Simulation summary

crystal  system  method  remark  result
4H-silicon carbide  B-F pair (BC–FC), polytype 4H, defect charge 0, C position with 4-fold Si coordination at 1.89 Å  r2SCAN  such values missed their lab check  initial-state C 1s core-level shift (CLS) in binding energy vs. pristine bulk, mean over 2 atoms 2.4 Å from the defect centre -0.06 eV; initial-state C 1s BE shift vs. pristine bulk (one atom, 3.1 Å from defect center) -0.14 eV; initial-state C 1s core-level shift (CLS) in binding energy vs. pristine bulk, mean over 2 atoms 3.4 Å from the defect centre 0.54 eV; initial-state C 1s BE shift vs. pristine bulk (one atom, 3.8 Å from defect center) 0.16 eV; initial-state C 1s BE shift vs. pristine bulk (one atom, 3.9 Å from defect center) 0.11 eV
diamond (carbon)  As-C pair (As(C)–C(i)), in the q = -1 charge state  r2SCAN  such values missed their lab check  initial-state C 1s BE shift vs. pristine bulk (one atom, 2.6 Å from defect center) -2.03 eV; initial-state C 1s BE shift vs. pristine bulk (one atom, 2.9 Å from defect center) -1.55 eV; initial-state C 1s core-level shift (CLS) in binding energy vs. pristine bulk, mean over 2 atoms 3.0 Å from the defect centre -0.96 eV; initial-state C 1s core-level shift (CLS) in binding energy vs. pristine bulk, mean over 2 atoms 3.1 Å from the defect centre -1.12 eV